DFT results

compound; system; functional; remark; result
NO on the (101) face of low-cristobalite SiO2 bearing 4.9 single silanol groups per nm²; associative (non-dissociative) adsorption at 0.61 nm⁻²; RPBE-D3//r2SCAN+rVV10; the same calculation in r2SCAN+rVV10 missed its lab check; electronic adsorption energy ΔE_ads, exothermic negative -0.15 eV
SiCl4 adsorbed on amorphous Si3N4 with 4.3 NH2 and 4.3 NH per nm²; coverage 0.86 per nm², intact; HSE06-D3//r2SCAN+rVV10; "not checked against measurements; one small patch, and a learned potential made the glass; the surface is metastable, as it has a lower form; a bond of the surface opens"; electronic adsorption energy ΔE_ads, exothermic negative -1.20 eV
cyclic C(CH2CH3)CH2CH2CH2CH2CH adsorbed on the Mo(321) surface; -; RPBE//rev-vdW-DF2; the same calculation in rev-vdW-DF2 missed its lab check; "adsorbate binding energy (negative = attractive) -0.35 eV; formation energy (reference species: CH4(g), H2(g)) 7.15 eV"
Ga(iPr)3 adsorbed on hydroxylated α-Al2O3(0001), with 15.3 bridging OH per nm²; associative (non-dissociative) adsorption at 0.73 nm⁻²; ωB97M-V//r2SCAN+rVV10; not checked against measurements; electronic adsorption energy ΔE_ads, exothermic negative -1.22 eV
BCl3 adsorbate on an unpassivated Si0.5Ge0.5(100) substrate, p(2×2) buckled-dimer reconstruction; associative (non-dissociative) adsorption at 0.82 nm⁻²; ωB97M-V//r2SCAN+rVV10; "the same calculation in r2SCAN+rVV10 missed its lab check; one random arrangement of the alloy; at best metastable, as a reacted form is lower in r2SCAN+rVV10"; electronic adsorption energy ΔE_ads, exothermic negative -0.53 eV
MoCl4 adsorbate on Mo5Si3(110), Si-terminated; -; r2SCAN+rVV10//rev-vdW-DF2; "the same calculation in rev-vdW-DF2 missed its lab check; a bond is so stretched that an adsorbate may be little more than its pieces; some starts fell apart, so it may be short-lived"; "adsorbate binding energy (negative = attractive) -3.53 eV; formation energy referenced to solid Mo and gas-phase HCl and H2 -4.37 eV"
adsorbed CFCOH on Rh(211); -; r2SCAN+rVV10//rev-vdW-DF2; "the same calculation in rev-vdW-DF2 missed its lab check; the slab's lower magnetic state isn't used"; "adsorbate binding energy (negative = attractive) -5.23 eV; E_f (vs. H2O(g), CH4(g), HF(g), H2(g)) 2.53 eV"
atomic H adsorbed on bare NiO(100); coverage 0.73 per nm²; rev-vdW-DF2//r2SCAN+rVV10; "not checked against measurements; no Hubbard U"; "electronic adsorption energy ΔE_ads, exothermic negative -2.02 eV; adsorption energy with respect to 1/2 H2(g) 0.41 eV"